| Crystal | Case | Method | Remark | Result |
|---|---|---|---|---|
| bare Ru(0001) | C atom (in C4H4S; bonded to H and C, and to 3 Ru of the surface) of reacted thiophene (rearranged), coverage 0.99 per nm² | r2SCAN+rVV10 | other products may be lower | bond length d(C-H) 1.16 angstrom; C–C bond length 1.43 angstrom; length of the shortest bond from carbon to surface ruthenium 2.05 angstrom; distance from C to the farthest surface Ru atom bonded to it 2.16 angstrom; height z (z = 0 at the top heavy atom of the adsorbate-free surface) 1.4 angstrom |
| (101) surface of α-cristobalite SiO$_{2}$ with a single-silanol density of 4.9 nm⁻² | C atom (in C8H11O2Si; bonded to 3 H and O; one of 2 alike) of the adsorbed product of the step O-H* + SiPh(OMe)3 → O-SiPh(OMe)2* + MeOH, coverage 0.61 per nm² | r2SCAN+rVV10 | the product may have lower forms | bond length d(C-H) 1.09 angstrom; bond length d(C-O) 1.44 angstrom; height z (z = 0 at the top heavy atom of the adsorbate-free surface) 1.7 angstrom |
| silicon (100) surface in the 2×1 reconstruction with one hydrogen atom bonded to each dimer atom | C atom (in C9H24HfN3; bonded to 3 H and C; one of 3 alike) of the adsorbed product of the step Si-H* + Hf(NEtMe)4 → Si-Hf(NEtMe)3* + HNEtMe, coverage 0.85 per nm² | r2SCAN+rVV10 | the product may have lower forms | bond length d(C-H) 1.09 angstrom; C–C bond length 1.53 angstrom; height z (z = 0 at the top heavy atom of the adsorbate-free surface) 5.4 angstrom |
| bare RuAl(110) surface | C atom (bonded to 3 H and Al) of intact adsorbed AlMeCl2, coverage 1.00 per nm² | r2SCAN+rVV10 | at best metastable, as a reacted form is lower | bond length d(C-H) 1.09 angstrom; bond length d(C-Al) 1.95 angstrom; height z (z = 0 at the top heavy atom of the adsorbate-free surface) 3.3 angstrom |
| clean Ir(111) surface | C atom (in C8H13Pt; bonded to 3 H and Pt; one of 2 alike) of the adsorbed product of the step Pt(MeCp)Me3 → Pt(MeCp)Me2* + Me*, coverage 0.98 per nm² | r2SCAN+rVV10 | the product may have lower forms | bond length d(C-H) 1.09 angstrom; bond length d(C-Pt) 2.09 angstrom; height z (z = 0 at the top heavy atom of the adsorbate-free surface) 3.4 angstrom |
| clean Mo(110) surface | C atom (bonded to H and 2 C, and to Mo of the surface; C-C 1.44 to 1.46 Å, C-surface Mo 2.46 Å) of intact adsorbed PhSH, coverage 0.89 per nm² | r2SCAN+rVV10 | at best metastable, as a reacted form is lower | bond length d(C-H) 1.10 angstrom; height z (z = 0 at the top heavy atom of the adsorbate-free surface) 2.1 angstrom |
| monoclinic HfO$_{2}$(001) after amination, with bridge-bonded NH$_{2}$ at 3.8 nm⁻² and bridge-bonded OH at 3.8 nm⁻² | C atom (in C3H9Si; bonded to 3 H and Si; one of 3 alike) of reacted SiMe3Cl (split into C3H9Si (on N) and Cl (on Hf)), coverage 0.95 per nm² | r2SCAN+rVV10 | the surface is metastable, as it has a lower form; other products may be lower | bond length d(C-H) 1.09 angstrom; bond length d(C-Si) 1.86 angstrom; height z (z = 0 at the top heavy atom of the adsorbate-free surface) 3.5 angstrom |
| gaseous tetraethoxygermane (Ge(OEt)4) | C atom (bonded to 2 H, O and C; one of 4 alike), isolated molecule | r2SCAN+rVV10 | - | bond length d(C-H) 1.09 angstrom; bond length d(C-O) 1.43 angstrom; C–C bond length 1.51 angstrom |
| amorphous Al2O3 with 7.2 F per nm² | C atom (bonded to 3 H and O) of intact adsorbed MeOH, coverage 0.90 per nm² | r2SCAN+rVV10 | one small patch, and a learned potential made the glass; the surface is metastable, as it has a lower form | bond length d(C-H) 1.09 angstrom; bond length d(C-O) 1.46 angstrom; height z (z = 0 at the top heavy atom of the adsorbate-free surface) 0.8 angstrom |
| clean Cu(111) surface | C atom (in C6H16NSi; bonded to 3 H and C; one of 4 alike) of reacted SiH3(NiPr2) (split into C6H16NSi (on Cu) and H (on Cu)), coverage 1.14 per nm² | r2SCAN+rVV10 | other products may be lower | bond length d(C-H) 1.09 angstrom; C–C bond length 1.53 angstrom; height z (z = 0 at the top heavy atom of the adsorbate-free surface) 5.3 angstrom |
| gaseous ethylbenzene (PhEt) | C atom (bonded to H and 2 C; the highest in binding energy of 3 such; one of 2 alike), isolated molecule | r2SCAN+rVV10 | - | bond length d(C-H) 1.08 angstrom; C–C bond length 1.39 angstrom |
| (111)-oriented CoSi$_{2}$ with a bare surface ending in the atomic planes Si, Co, Si | C atom (in C2H5Al; bonded to 3 H and C) of reacted AlEt3 (split into C2H5Al (on Co and Si) and 2 × C2H5 (on Si)), coverage 0.91 per nm² | r2SCAN+rVV10 | other products may be lower | bond length d(C-H) 1.09 angstrom; C–C bond length 1.53 angstrom; height z (z = 0 at the top heavy atom of the adsorbate-free surface) 3.7 angstrom |
| bare TiN(100) surface | C atom (bonded to H and 2 C; one of 5 alike) of intact adsorbed PhSH, coverage 0.86 per nm² | r2SCAN+rVV10 | - | bond length d(C-H) 1.08 angstrom; C–C bond length 1.39 angstrom; height z (z = 0 at the top heavy atom of the adsorbate-free surface) 3.1 angstrom |
| TiSi$_{2}$(001) (Strukturbericht C54, clean surface) | C atom (bonded to H and 2 C; 3.0 Å above the adsorbate-free surface's top heavy atom) of intact adsorbed pyridine, coverage 0.64 per nm² | r2SCAN+rVV10 | the thin slab distorts; the surface is metastable, as it has a lower form | bond length d(C-H) 1.08 angstrom; shortest C–C bond length 1.36 angstrom; C-C bond length (max) 1.43 angstrom |
| bare Rh(111) | C atom (bonded to 3 H and Si; C-Si 1.87 Å; one of 3 alike) of intact adsorbed SiMe4, coverage 1.01 per nm² | r2SCAN+rVV10 | - | bond length d(C-H) 1.09 angstrom; height z (z = 0 at the top heavy atom of the adsorbate-free surface) 5.7 angstrom |
| hydroxylated monoclinic ZrO$_{2}$ ($\bar{1}$11) facet with 4.5 μ-OH groups per nm² | C atom (in C6H17N2OZr; bonded to 3 H and C; one of 2 alike) of the adsorbed product of the step O-Zr(NEtMe)3* + H2O → O-Zr(NEtMe)2(OH)* + HNEtMe (earlier: Zr(NEtMe)4 binds at O-H and loses NEtMe as HNEtMe), coverage 0.75 per nm² | r2SCAN+rVV10 | the product may have lower forms | bond length d(C-H) 1.09 angstrom; C–C bond length 1.52 angstrom; height z (z = 0 at the top heavy atom of the adsorbate-free surface) 3.6 angstrom |
| adsorbate-free cubic-phase TaN(100) with structural distortion | C atom (bonded to 3 H and Al) of intact adsorbed AlMe3, coverage 0.65 per nm² | r2SCAN+rVV10 | the thin slab distorts; the surface is metastable, as it has a lower form | bond length d(C-H) 1.10 angstrom; bond length d(C-Al) 1.97 angstrom; height z (z = 0 at the top heavy atom of the adsorbate-free surface) 2.5 angstrom |